First-principles data

Al3InLa2Pd4 (space group No. 21), iron substitutional on aluminum (Fe(Al)) (5-fold site), 1/9 substitution; DFT (PBEsol); substitution energy 2.1 eV